Computed values

[LAK on r²SCAN geometries] heavily B-doped In2O3 (Ia-3) with 3.12% substitution on the In sublattice (9.5×10²⁰ cm⁻³), ordered array of neutral impurities, 6 nearest-neighbor O, pure host's r2SCAN lattice, local symmetry 1, spin-orbit coupling neglected (remark: not checked against measurements; another form is close in energy, and other methods may prefer it): shift of the valence band edge on doping (aligned at the host's cores) = 0.016 eV, spectral weight kept by the valence band edge = 78 %, share of the valence band edge on B = 0.0 %, shift of the conduction band edge on doping (aligned at the host's cores) = 0.020 eV, spectral weight kept by the conduction band edge = 94 %, share of the conduction band edge on B = 0.3 %
[RPBE on r²SCAN geometries] bare amorphous Al2O3, one impact of a neutral 15 eV Ar atom, incident along the normal, aimed at a point 0.1 Å from the middle of the widest gap between the top atoms, on a line that passes 0.60 Å from O 1.6 Å below the top and 1.78 Å from Al 1.7 Å below the top, slab at 0 K, at the moment of the greatest force on the projectile (remark: not checked against measurements; one trajectory, not a mean; a learned potential made the glass): potential energy (relative to the slab at rest and the projectile far away) = 6.16 eV
[LAK on r²SCAN geometries] amorphous 3:1:1 indium-gallium-zinc oxide, O atom (bonded to 4 In; to 3 In without the defect; 3.55 Å from the defect) at interstitial H (charge -1; as a hydroxyl; nearest metals Zn at 2.5 Å, In at 2.6 Å, In at 2.6 Å, Ga at 2.6 Å and In at 2.9 Å) (remark: such values missed their lab check; a learned potential made the glass; metals trap two of the electrons, and in HSE06 such forms are almost never as stable as charge +1; includes a lasting rearrangement of the glass): quadrupole coupling C_Q of ¹⁷O = 4.11 MHz
[hybrid DFT (HSE06)] chlorine interstitial in melt-quenched amorphous InGaZnO4 (3 K/ps), site-averaged, EF at the CBM, relative to ½Cl2 (remark: a learned potential made the glass; not checked against measurements): formation energy (charge -1) = -0.64 eV
[hybrid DFT (HSE06)] a regular Si-Si bond with added N near the interface of SiO2 on Si(001) (model 3), 1.6 Å into the Si from interface 1 (remark: one site in one model; the defect moves or rebonds away from this site; not checked against measurements): passivation reaction energy (negative if exothermic) exchanging atoms with N2 molecules (Fermi level at mid-gap of Si) = -1.42 eV, passivation reaction energy (negative if exothermic) from NH3, releasing 3/2 H2 (Fermi level at mid-gap of Si) = -0.31 eV
[r²SCAN+rVV10] p(2×2) buckled-dimer reconstruction of clean Si(100), band of the Mo-Cl stretch of Cl bonded to Mo (mixed with the motion of the slab's own bonds; one mode per cell) at the reacting site after the step MoO2Cl2 → MoO2Cl* + Cl*, simulation cell of 1.2 nm² (remark: not checked against measurements; the product may have lower forms; less sure, as it couples to atoms that were held): infrared intensity (per cell, field normal to the surface) = 0.8 km/mol
[PBEsol on HSE06 geometries] GeO2 on Ge(001) (model 2), Ge dangling bond (backed by two O and one Ge) with added F (charge 0; 1.7 Å into the amorphous GeO2 from the interface; nearest its centre are F at 0.9 Å, Ge at 0.9 Å and O at 2.1 Å) in a stack (remark: atoms' shifts narrowly missed their lab check; one small model of the interface): initial-state O 1s binding-energy shift caused by the defect (one atom 3.7 Å from the defect's centre, the higher in value of 2 sorts there) = -0.08 eV, initial-state Ge 2p binding-energy shift caused by the defect (one atom 3.7 Å from the defect's centre, the lower in value of 2 sorts there) = -0.07 eV, initial-state Ge 2p binding-energy shift caused by the defect (one atom 3.7 Å from the defect's centre, the higher in value of 2 sorts there) = 0.07 eV, initial-state O 1s binding-energy shift caused by the defect (one atom 3.8 Å from the defect's centre) = 0.06 eV, initial-state O 1s binding-energy shift caused by the defect (one atom 4.0 Å from the defect's centre) = -0.08 eV
[rev-vdW-DF2] clean Ir(111), ordered monolayer of the carboxylic acid C12H25NO2 (R-COOH → RCOO* + ½ H2, R = 11-aminoundecyl), 3.93 molecules/nm², 1 per cell (remark: this kind of calculation missed its lab check; such tilts were far too large): tilt of the tails from the surface normal = 46 degrees
[LAK on r²SCAN geometries] amorphous indium-gallium oxide (1:5 In:Ga), O atom (bonded to 3 Ga; 2.68 Å from the defect) at interstitial H (charge -1; as H on metal; nearest metals Ga at 1.5 Å, In at 2.2 Å, Ga at 2.7 Å, Ga at 3.1 Å and Ga at 3.2 Å) (remark: such values missed their lab check; a learned potential made the glass; usually not the lowest form at this charge): quadrupole coupling C_Q of ¹⁷O = 4.75 MHz
[hybrid DFT (HSE06)] O vacancy in the near-interface region of the SiO2/4H-SiC stack with polar interfaces, model 3, 3.8 Å from interface 1 on the amorphous SiO2 side, Si-face (0001) 4H-SiC/SiO2 interface, bonded to 2 Si atoms (remark: one site in one model; a metastable level; includes a wider rearrangement of the stack; the carrier is trapped on other atoms nearby; its rebonding leaves an atom further out short of a bond; not converged with the cell's size; this method missed its lab check): mass-weighted displacement ΔQ between the charge states (+2/+1) = 2.7 amu^½ Å
[DFT (r2SCAN)] MgZn3Se4 (P-43m), In on Zn's site, an ordered alloy: distance from the In atom to its nearest neighbour, Se (charge +1) = 2.57 Å, displacement of the In atom from the lattice site (charge +1) = 0.00 Å
[DFT (r2SCAN)] amorphous 2:3:1 indium-gallium-zinc oxide, O atom (bonded to 2 In and 1 Zn; 2.89 Å from the defect) at interstitial H (charge -1; as a hydroxyl; nearest metals Ga at 2.3 Å, In at 2.7 Å, In at 2.8 Å, In at 3.1 Å and Ga at 3.2 Å) (remark: not checked against measurements; a learned potential made the glass; it may ionize in a larger cell; metals trap two of the electrons, and in HSE06 such forms are almost never as stable as charge +1; without the cell's charged background, about 0.2 eV higher per unit of positive charge; with the core hole its sign may differ): initial-state O 1s binding-energy shift (relative to its element's mean in the defect-free film) = -0.26 eV, initial-state O 1s binding-energy shift (relative to the same atom without the defect) = 0.03 eV
[B2GP-PLYP-D3(BJ)//ωB97X-D3(BJ)] gaseous PdCp2, name: bis(cyclopentadienyl)palladium (remark: not checked against measurements; a ground state's spin is unsure): vertical ionization energy = 5.84 eV, vertical electron affinity = 0.59 eV, adiabatic electron affinity (the anion is rearranged) = 1.37 eV
[G0W0@ωB97X-D3(BJ)//ωB97X-D3(BJ)] gaseous Fe(CO)4(PMe3), name: tetracarbonyl(trimethylphosphine)iron (remark: not checked against measurements): binding energy of occupied level 7 (counted from the highest, with levels of like energy grouped) = 14.4 eV, binding energy of occupied level 8 (counted from the highest, with levels of like energy grouped) = 14.6 eV, binding energy of occupied level 9 (counted from the highest, with levels of like energy grouped) = 14.9 eV, binding energy of occupied level 10 (counted from the highest, with levels of like energy grouped) = 14.9 eV, binding energy of occupied level 11 (counted from the highest, with levels of like energy grouped) = 15.1 eV, binding energy of occupied level 12 (counted from the highest, with levels of like energy grouped) = 15.6 eV
[LAK on r²SCAN geometries] amorphous 1:1:4 indium-gallium-zinc oxide, In atom (with a share of the trapped electrons; neighbours O at 2.08, 2.09 and 2.12 Å; nearest metal In at 2.77 Å; 3.54 Å from the defect) at interstitial H (charge -1; as a hydroxyl; nearest metals Zn at 2.5 Å, Zn at 2.5 Å, In at 2.7 Å, Zn at 2.7 Å and Zn at 2.8 Å) (remark: such values missed their lab check, which had only other elements; a learned potential made the glass; metals trap two of the electrons, and in HSE06 such forms are almost never as stable as charge +1; includes a lasting rearrangement of the glass): quadrupole coupling C_Q of ¹¹⁵In = -206 MHz, field-gradient asymmetry η = 0.64
[r²SCAN molecular dynamics] bare monoclinic HfO2(-111), one impact of a neutral 5 eV H atom, incident along the normal, on a line that passes 0.80 Å from O 1.2 Å below the top and 1.59 Å from Hf 1.2 Å below the top, slab at 0 K, depths below the host's highest atom, negative above it (remark: the total energy wasn't well conserved; one trajectory, not a mean): gain in potential energy (at 235.2 fs) = 2.22 eV
[RPBE on r²SCAN geometries] nickel disilicide (#225), Cu on the Ni site (remark: not checked against measurements): solution energy (against bulk Cu and bulk Ni) = 1.77 eV
[r²SCAN+rVV10] a free-standing (101) film of 8 cation layers cut from polar orthorhombic (Pca21) Hf0.5Zr0.5O2, polar axis c, Hf and Zr in alternate planes, with 1 × (O added as a peroxide) on each face per 37 Å² cell (remark: not checked against measurements; it may have no barrier to the lower form; only metastable): mean bond length of O bound to 3 cations (at the polarization's positive face) = 2.13 Å, mean Bader charge of O bound to 3 cations (at the polarization's positive face) = -1.31 e, mean bond length of peroxide O bound to 2 cations (at the polarization's positive face) = 2.23 Å, mean Bader charge of peroxide O bound to 2 cations (at the polarization's positive face) = -0.69 e
[G0W0@ωB97X-D3(BJ)//ωB97X-D3(BJ)] gaseous GeCl4(PMe3), name: tetrachloro(trimethylphosphine)germanium: binding energy of occupied level 13 (counted from the highest, with levels of like energy grouped) = 19.3 eV
[r²SCAN+rVV10] antipolar orthorhombic (Pbca) HfO2 with Si on 6.25% of the cation sites and Ce on 6.25% of the cation sites, stress-free, one quasi-random Hf28Si2Ce2O64 cell (remark: not checked against measurements): shortest edge of the pseudocubic cell = 5.011 Å, middle edge of the pseudocubic cell = 5.074 Å, longest edge of the pseudocubic cell = 5.220 Å
[r²SCAN on r²SCAN+rVV10 geometries] clean 4H-SiC (11-20), Si atom (bonded to 3 C and Cl) of intact adsorbed SiMe3Cl, surface concentration Γ = 0.93 nm⁻² (remark: at best metastable, as a reacted form is lower): Bader charge of Si (ground state) = 2.77 e
[optB86b-vdW] a bilayer of PtSSe (S-Pt-Se from the bottom) on ZrS2 in AbC BaC stacking, sites lettered from the bottom, anions in capitals, strained to a common lattice (remark: not checked against measurements): valence band maximum relative to the vacuum above = -5.556 eV, conduction band minimum relative to the vacuum above = -4.953 eV
[PBEsol on r²SCAN geometries] molybdenum interstitial in amorphous La2Si2O7, total charge +2, EF halfway between the band edges, sample mean over cells with the metal at each cell's lowest-energy site (remark: not checked against measurements; a learned potential made the glass): solution energy (against bulk Mo) = 2.10 eV, solution energy (against a free Mo atom) = -5.01 eV
[r²SCAN on r²SCAN+rVV10 geometries] a free-standing (001) film of 6 cation layers cut from monoclinic (P21/c) Hf0.5Zr0.5O2, Hf and Zr in alternate planes, 2×1 cell, bare, doped with 1 Ce for Hf per 53 Å² cell, dopants in the outermost cation layer at the face with the lower vacuum level before doping (remark: the same calculation in r2SCAN+rVV10 missed its lab check): segregation energy from the film's middle (negative if favorable) = -1.008 eV per Ce